Simulation summary

HSE06 run on Zn₅Pd₂ [P4/mbm, #127], (100) surface plane, slab thickness = 13.1 Å finished: E_vac − E_F = 4.28 eV
HSE06 run on Cd₂SrGe₂ [I4/mmm, #139] finished: D(E) averaged from about 0.4 eV below to about 0.4 eV above E_F = 0.300 states/eV per atom
HSE03+SOC run on BiZrY [I4/mmm, #139], (100) surface plane, slab thickness = 8.5 Å finished: D(E) averaged from about 0.2 eV below to about 0.2 eV above E_F = 1.110 states/eV per atom
HSE06 run on CaLaGaSi [Amm2] finished: D(E) averaged from about 0.4 eV below to about 0.4 eV above E_F = 0.360 states/eV per atom
r2SCAN run on Ta₂Sr₃O₇ [I4/mmm, #139], substitutional Nb on the Ta site (NbTa), site fraction 1/4 finished: cell length a = 4.018 Å, length of lattice vector c = 20.76 Å, mean dopant–neighbour distance over the 6 closest atoms = 2.044 Å, lattice volume change on a per-atom basis = 0.187 %
HSE06+D3(BJ) run on TaZr₂HfSe₈ [C2/m, #12] finished: D(E) averaged from about 0.4 eV below to about 0.4 eV above E_F = 0.237 states/eV per atom
PBEsol run on Au3AgZn4 [R-3m], (11-20) surface, 11.0 Å film (remark: doubtful) finished: D(E) averaged from about 0.2 eV below to about 0.2 eV above E_F = 0.341 states/eV per atom
HSE06 run on MoAlN2 [P3m1] (remark: doubtful: it includes the strain energy of another functional's geometry) finished: formation energy from the elements = -0.56 eV atom⁻¹
r2SCAN run on Ir3Zn2 [R-3m] finished: D(E) averaged from about 0.4 eV below to about 0.4 eV above E_F = 0.648 states/eV per atom
r2SCAN run on SnZnIrSr [R3m, #160], (112̄0) surface plane, slab thickness = 8.8 Å finished: D(E) averaged from about 0.2 eV below to about 0.2 eV above E_F = 0.355 states/eV per atom
r2SCAN run on Ag₃CuNi₆Ca₂ [Imm2, #44] finished: mean Ag–neighbor distance (6 nearest neighbors) = 2.584 Å
r2SCAN run on HfNi2As2 [P-3m1], (11-20) surface, 5.9 Å film finished: surface energy per unit area = 1.39 J/m2
PBEsol run on Al₆CoSi₂ [P6̄2m, #189] finished: D(E) averaged from about 0.4 eV below to about 0.4 eV above E_F = 0.253 states/eV per atom, G_H = 68.04 GPa, E_Hill = 168.1 GPa, elastic tensor component C11 = 209.4 GPa, elastic tensor component C12 = 70.28 GPa, elastic tensor component C13 = 54.43 GPa
TASK run on In2Ga2S3Te [Pm] finished: calculated widest DOS gap near the Fermi level E_F = 1.702 eV, calculated gap between the highest occupied and lowest unoccupied levels = 1.702 eV
r2SCAN run on Mg5La2Sc [I4/mmm], (100) surface, 10.0 Å film (remark: doubtful: the cells may differ in a second way, such as a distortion that only some of them made, so their differences needn't come from the stated change) finished: surface energy per unit area = 0.87 J/m2
HSE06 run on MnNbTaB₄ [Imm2, #44], (010) surface plane, slab thickness = 8.0 Å (remark: doubtful) finished: E_vac − E_F = 4.73 eV
r2SCAN run on Sn₄Ag₃ [P1̄, #2] finished: D(E) averaged from about 0.4 eV below to about 0.4 eV above E_F = 0.365 states/eV per atom
PBEsol run on YSc2In3Te6 [C2/m], Tl substituting for In (site 2 of 2), 1 in 9 finished: calculated gap between the highest occupied and lowest unoccupied levels = 0.000 eV
PBEsol run on Zr6FeSb2 [P-62m] finished: D(E) averaged from about 0.4 eV below to about 0.4 eV above E_F = 0.948 states/eV per atom
PBEsol run on Cu₅Ag₂ [R3̄m, #166], (112̄0) surface plane, slab thickness = 5.3 Å finished: surface energy per unit area = 1.46 J/m2
r2SCAN run on NbCoGe₂ [P4/nmm, #129], (100) surface plane, slab thickness = 9.2 Å finished: D(E) averaged from about 0.2 eV below to about 0.2 eV above E_F = 0.557 states/eV per atom
AM05 run on Pt₂CoZr [I4/mmm, #139], (100) surface plane, slab thickness = 5.8 Å (remark: doubtful: it includes the strain energy of another functional's geometry) finished: surface energy per unit area = 2.76 J/m2
PBEsol run on Ni2AuGa [Pmma], (100) surface, 8.9 Å film finished: E_vac − E_F = 4.50 eV
r2SCAN run on In₂AlGaCo₃ [C2/m, #12] finished: D(E) averaged from about 0.4 eV below to about 0.4 eV above E_F = 0.472 states/eV per atom, spin polarization ratio near the Fermi energy = 5.74 %, largest atomic spin magnetic moment = 0.569 μ_B, enthalpy of mixing ΔH_mix from the R3̄m end members Co₃GaAl₃ and Co₃GaIn₃ = 46.92 meV per atom
PBEsol run on Ag₄Cl₃Br [I4̄2m, #121], substitutional Se on the Cl site (SeCl) (site 2 of 2), site fraction 1/12 finished: calculated widest DOS gap near the Fermi level E_F = 0.748 eV, calculated gap between the highest occupied and lowest unoccupied levels = 0.000 eV
PET-MAD-S 1.6 (machine-learned potential) run on Ga₃Cu₃Rh [P6₃/m, #176] finished: K_0 = 124 GPa
SevenNet-l3i5 (machine-learned potential) run on BaAg2GeSe2S2 [Fmm2] (remark: doubtful: the cell and its end members may not have kept one structure) finished: enthalpy of mixing ΔH_mix from the I4̄2m end members BaAg₂GeS₄ and BaAg₂GeSe₄ = 7.171 meV per atom
SCAN+rVV10 run on Cr8N [P42/mnm], neutral N-on-Cr antisite (8-fold site), 36-atom cell (remark: doubtful: the cells may be in different spin or electronic states, so their differences needn't come from the stated change) finished: D(E) averaged from about 0.4 eV below to about 0.4 eV above E_F = 0.401 states/eV per atom
r2SCAN run on LiCeCu2P2, (11-20) film, about 8 Å thick, with La for the outermost Ce finished: net magnetic moment μ = 0.08 μ_B/atom
r2SCAN+D3(BJ)+SOC run on IrBa [P6₃/mmc, #194], neutral C interstitial (Cᵢ), 32-atom simulation cell (remark: doubtful) finished: D(E) averaged from about 0.4 eV below to about 0.4 eV above E_F = 0.468 states/eV per atom
r2SCAN run on Al₄PdPt₃Sr₂ [P4̄m2, #115] finished: cell length a = 4.423 Å, length of lattice vector c = 10.10 Å
r2SCAN run on W₄TiSi₁₀ [I4/mmm, #139], substitutional Al on the Si site (AlSi) (site 5 of 5), 10% Al doping finished: cell length a = 3.201 Å, length of lattice vector c = 40.16 Å, mean dopant–neighbour distance over the 10 closest atoms = 2.736 Å, lattice volume change on a per-atom basis = 1.570 %